Calculated properties

With r²SCAN on r²SCAN+rVV10 geometries, we obtain for an In atom (bonded to 3 C, and to 3 Ir of the surface) of intact adsorbed InMe3 on p(2×2)-O/Ir(111) (0.25 ML, fcc hollow) (coverage 0.98 per nm²) (remark: at best metastable, as a reacted form is lower) an initial-state Bader charge of In (no core hole) of 1.14 e, an In Bader charge (core-hole state, incl. hole charge) of 1.43 e and a Bader electron gain ΔN of the adsorbate in response to core ionization (overestimates the transferred charge) of 0.58.
Calculations on an O atom (bonded to 3 In and 1 Zn; 3.49 Å from the defect) at an O vacancy (charge 0; the missing O was bonded to 2 In and 2 Zn; nearest metals Zn at 1.5 Å, Zn at 1.9 Å, In at 1.9 Å, In at 2.4 Å and Ga at 3.5 Å) in a-InGaZnO4 model prepared by cooling at 270 K/ps with r²SCAN (remark: not checked against measurements; a learned potential made the glass; with the core hole its sign may differ) yield an initial-state O 1s core-level shift (CLS) from the mean O binding energy in the defect-free film of 0.45 eV and a ΔE_B(O 1s, initial state) with respect to the same site in the defect-free cell of -0.20 eV.
Calculations on one Ru atom on free-standing monolayer 1H-MoSe2 with a vacancy of one Mo and three of its Se neighbours (cut from the upper face) with r²SCAN+rVV10 (remark: not checked against measurements; assumes that the spin changes freely; leaving the opening costs more) yield an energy barrier for penetration through the sheet from above, measured from the landing site of 0.85 eV, a crossing barrier from the lower face to the upper face, with the landed adatom as initial state of 0.97 eV and a barrier to cross the sheet from its most stable binding site of 1.03 eV.
Calculations on CH3C(CH2)NH2 adsorbed on Rh(111) with rev-vdW-DF2 (remark: this method missed its lab check) yield an E_ad (negative = bound) of -1.89 eV and a formation energy referenced to gas-phase CH4, NH3 and H2 of 1.35 eV.
With r²SCAN-D4//ωB97X-D3(BJ), we obtain for the gas-phase dissociative electron attachment e⁻ + HI → I⁻ + H (remark: not checked against measurements) a thermochemical threshold E_th(0 K) of -0.03 eV.
With optB88-vdW//r²SCAN+rVV10, we obtain for the reaction O-H* + Mo(NtBu)2(NMe2)2 → O-Mo(NtBu)2(NMe2)* + HNMe2 (Mo(NtBu)2(NMe2)2 = bis(tert-butylimido)bis(dimethylamido)molybdenum) at a full inhibitor layer of bis(dimethylamino)dimethylsilane (bound by SiMe2(NMe2)2 + H* → SiC4H12N* + C2H7N; 2.1 per nm²), less one molecule per cell, on amorphous SiO2 with 4.1 OH per nm² (1.45 nm² cell) (remark: not checked against measurements; from a constrained structure, not a true saddle; one patch of a glass that a learned potential made; the reference layer relaxed to a lower form; the slab has a lower form) an E_TS relative to the separated reactants of -0.86 eV and a surface reaction barrier starting from the adsorbed state of 0.41 eV.
With PBEsol on rescaled r²SCAN geometries, we obtain for a free-standing 0.54 nm thick (100) film of Cu in Fm-3m (3 atomic layers) (remark: this method missed its lab check on elements' work functions) a work function of 4.73 eV.
Calculations on an unsupported 8-cation-layer ZrO2 (112) slab cleaved from the tetragonal P42/nmc phase (indexed on a 3.6 × 3.6 × 5.2 Å cell, at +3% biaxial strain, bare) with r²SCAN+rVV10 (remark: not checked against measurements; it may have no barrier to the lower form; only metastable) yield an average surface M–O_2c bond length of 1.98 Å, an average Bader charge of surface O_2c of -1.25 e, an average surface M–O_3c bond length of 2.17 Å and an average Bader charge of surface O_3c of -1.34 e.